Simulation summary

Task: estimate the r2SCAN result for Ni5AgIn9 in P31m, trigonal (+1% biaxial strain in the (0001) plane).
Answer: strain normal to the (0001) plane -0.610 %